DFT results

Q: What does ωB97M-V/SMD//B3LYP-D4 give for the aqueous cleavage of the Si-N bond of Si(NH2)2(OH)-NHSiH3 (a cluster model of silicon nitride) by water (helped by H2SO4) (3 further explicit waters, etchant at 1 mol/L, its parts already together, associative path) (remark: this method missed its lab check)?
A: The Gibbs energy of the fourth intermediate relative to the separated reactants (adduct, 25 °C) is -52.2 kJ/mol, the Gibbs energy of the fifth transition state relative to the separated reactants (Si-N breaks, 25 °C) is -40.2 kJ/mol and the Gibbs energy of the product complex relative to the separated reactants (25 °C) is -135.0 kJ/mol.

Task: estimate the PBE0-D3(BJ)/SMD//B3LYP-D4 result for the aqueous cleavage of the Si-O bond of Si(OH)3-OSn(OH)3 (a cluster model of a silicate of Sn) by H3PO4 (3 further explicit waters, etchant at 1 mol/L, associative path) (remark: this method missed its lab check; includes the metal's uptake of water; the metal may hold too few waters; forms with a further bridge, which can be much lower, were left out).
Answer: Gibbs energy of the fourth intermediate relative to the separated reactants (adduct, 25 °C) 20.3 kJ/mol and Gibbs energy of the product complex relative to the separated reactants (25 °C) -32.7 kJ/mol

Task: estimate the PBE0-D3(BJ)/SMD//B3LYP-D4 result for H$_3$PO$_4$-assisted hydrolysis of the Si–N bond in the silicon nitride cluster model SiF$_3$-NHSiH$_3$ in aqueous solution (microsolvated by 3 extra waters, 1 mol/L etchant, associative route) (remark: this method missed its lab check).
Answer: Gibbs energy of the fourth intermediate relative to the separated reactants (adduct, 25 °C) -28.8 kJ/mol, Gibbs energy of the fifth transition state relative to the separated reactants (Si-O breaks, 25 °C) 11.7 kJ/mol, Gibbs energy of the fifth intermediate relative to the separated reactants (adduct, 25 °C) -10.0 kJ/mol and Gibbs energy of the product complex relative to the separated reactants (25 °C) -20.5 kJ/mol

Task: estimate the r2SCAN-D4/SMD//B3LYP-D4 result for the aqueous oxidation of the Si-H bond of Si(NH2)3-H (a cluster model of hydrogen-rich nitride or polysilazane) by H2O2 (3 more waters included explicitly, 1 mol dm⁻³ etchant, oxidation proceeds stepwise) (remark: this method missed its lab check).
Answer: Gibbs energy of the fourth intermediate relative to the separated reactants (adduct, 25 °C) -40.4 kJ/mol, Gibbs energy of the fifth transition state relative to the separated reactants (H-O forms, Si-H breaks, O-O breaks and H transfer, 25 °C) -28.4 kJ/mol and Gibbs energy of the product complex relative to the separated reactants (25 °C) -471.8 kJ/mol

Q: What does ωB97M-V/C-PCM//B3LYP-D4 give for the aqueous cleavage of the Si-N bond of Si(NH2)3-N(SiH3)2 (a cluster model of silicon nitride) by H3PO4 with H3O⁺ (3 further explicit waters, etchant at 1 mol/L, its parts already together, associative path) (remark: this method missed its lab check)?
A: The Gibbs energy of the fourth intermediate relative to the separated reactants (adduct, 25 °C) is -139.9 kJ/mol, the Gibbs energy of the fifth transition state relative to the separated reactants (3 H transfers, 25 °C) is -66.7 kJ/mol, the Gibbs energy of the fifth intermediate relative to the separated reactants (adduct, 25 °C) is -108.5 kJ/mol, the Gibbs energy of the sixth transition state relative to the separated reactants (Si-N breaks, 25 °C) is -89.4 kJ/mol and the Gibbs energy of the product complex relative to the separated reactants (25 °C) is -108.4 kJ/mol.

Task: estimate the LC-ωPBE-D3(BJ)/SMD//B3LYP-D4 result for H$_2$PO$_4$⁻-induced splitting of SiF$_3$-OSi(OH)$_3$ (SiO$_2$ model cluster) at its Si–O bond under aqueous conditions (microsolvated by 3 extra waters, 1 mol/L etchant, associative route) (remark: this method missed its lab check).
Answer: Gibbs energy of the fourth intermediate relative to the separated reactants (adduct, 25 °C) -11.6 kJ/mol, Gibbs energy of the fifth transition state relative to the separated reactants (Si-O breaks, 25 °C) 5.2 kJ/mol and Gibbs energy of the product complex relative to the separated reactants (25 °C) -23.1 kJ/mol

Q: What does DLPNO-CCSD(T)/CBS//B3LYP-D4 plus ωB97M-V/SMD solvation give for the SiH$_2$(NH$_2$)–NHSiH$_3$ + HF/H$_3$O⁺ reaction in water (Si–N cleavage, cluster model of H-rich nitride or polysilazane) (associative reaction path, 1 M etchant as a preformed complex, 3 added explicit waters) (remark: this method missed its lab check)?
A: The Gibbs energy of the fourth intermediate relative to the separated reactants (adduct, 25 °C) is -85.2 kJ/mol and the Gibbs energy of the product complex relative to the separated reactants (25 °C) is -117.9 kJ/mol.

Task: estimate the PBE0-D3(BJ)/SMD//B3LYP-D4 result for the aqueous Y(OH)$_2$(H$_2$O)-OY(OH)$_2$(H$_2$O) + H$_3$PO$_4$ reaction (Y–O cleavage, Y$_2$O$_3$ cluster model) (3 additional explicit waters, etchant concentration 1 mol/L, via initial coordination of the entering group to the metal) (remark: this method missed its lab check; includes the metal's uptake of water; the metal may hold too few waters; forms with a further bridge, which can be much lower, were left out).
Answer: Gibbs energy of the fourth intermediate relative to the separated reactants (with the bond whole and a new group other than water on the metal, 25 °C) -153.4 kJ/mol, Gibbs energy of the fifth transition state relative to the separated reactants (Y-O breaks, 25 °C) -110.6 kJ/mol and Gibbs energy of the product complex relative to the separated reactants (25 °C) -118.2 kJ/mol

Task: estimate the LC-ωPBE-D3(BJ)/SMD//B3LYP-D4 result for the aqueous cleavage of the Si-N bond of Si(SiH3)(NH2)2-NHSiH3 (a cluster model of silicon-rich nitride) by HF with H3O⁺ (associative reaction path, 1 M etchant as a preformed complex, 3 added explicit waters) (remark: this method missed its lab check).
Answer: Gibbs energy of the fourth intermediate relative to the separated reactants (adduct, 25 °C) -120.8 kJ/mol, Gibbs energy of the fifth transition state relative to the separated reactants (Si-N breaks, 25 °C) -101.5 kJ/mol and Gibbs energy of the product complex relative to the separated reactants (25 °C) -129.6 kJ/mol

Task: estimate the ωB97M-V/C-PCM//B3LYP-D4 result for the aqueous cleavage of the Si-N bond of Si(NH2)2(OH)-NHSiH3 (a cluster model of silicon nitride) by water (3 further explicit waters, in pure water, associative path) (remark: this method missed its lab check).
Answer: Gibbs energy of the fourth intermediate relative to the separated reactants (adduct, 25 °C) 25.2 kJ/mol, Gibbs energy of the fifth transition state relative to the separated reactants (Si-N breaks, 25 °C) 33.2 kJ/mol and Gibbs energy of the product complex relative to the separated reactants (25 °C) -23.7 kJ/mol

Q: What does LC-ωPBE-D3(BJ)/SMD//B3LYP-D4 give for the aqueous cleavage of the Sn-O bond of Sn(CH3)(OH)2-OSn(OH)2CH3 (a cluster model of a tin-oxo resist) by two HF (1 M pre-complexed etchant, +3 explicit H2O, new metal-ligand bond forms first) (remark: this method missed its lab check; includes the metal's uptake of water; the metal may hold too few waters; forms with a further bridge, which can be much lower, were left out)?
A: The Gibbs energy of the fourth intermediate relative to the separated reactants (with the bond whole and a new group other than water on the metal, 25 °C) is -58.3 kJ/mol, the Gibbs energy of the fifth transition state relative to the separated reactants (Sn-O breaks, 25 °C) is -33.2 kJ/mol and the Gibbs energy of the product complex relative to the separated reactants (25 °C) is -46.1 kJ/mol.

Task: estimate the PBE0-D3(BJ)/SMD//B3LYP-D4 result for NH$_3$-assisted hydrolysis of the Si–N bond in the silicon nitride cluster model Si(NH$_2$)$_2$(OH)-NHSiH$_3$ in aqueous solution (microsolvated by 3 extra waters, 1 mol/L etchant, associative route) (remark: this method missed its lab check).
Answer: Gibbs energy of the fourth intermediate relative to the separated reactants (adduct, 25 °C) 14.4 kJ/mol, Gibbs energy of the fifth transition state relative to the separated reactants (Si-N breaks, 25 °C) 16.7 kJ/mol and Gibbs energy of the product complex relative to the separated reactants (25 °C) -24.2 kJ/mol

Q: What does ωB97M-V/C-PCM//B3LYP-D4 give for the oxidation of the Si–H bond in SiHF$_2$-H by HO$_2$⁻ in water (3 more waters included explicitly, 1 mol dm⁻³ etchant, oxidation proceeds stepwise) (remark: this method missed its lab check)?
A: The Gibbs energy of the fourth intermediate relative to the separated reactants (adduct, 25 °C) is -57.9 kJ/mol and the Gibbs energy of the product complex relative to the separated reactants (25 °C) is -510.8 kJ/mol.

Q: What does LC-ωPBE-D3(BJ)/SMD//B3LYP-D4 give for the scission of the Si-N bond of Si(NHSiH$_3$)(NH$_2$)$_2$-NHSiH$_3$ (a Si3N4 model cluster) by HF$_2$⁻ in aqueous solution (microsolvated by 3 extra waters, 1 mol/L etchant, associative route) (remark: this method missed its lab check)?
A: The Gibbs energy of the fourth intermediate relative to the separated reactants (adduct, 25 °C) is 14.2 kJ/mol, the Gibbs energy of the fifth intermediate relative to the separated reactants (adduct, 25 °C) is 13.2 kJ/mol, the Gibbs energy of the fourth transition state relative to the separated reactants (Si-N breaks, 25 °C) is 22.2 kJ/mol and the Gibbs energy of the product complex relative to the separated reactants (25 °C) is -20.0 kJ/mol.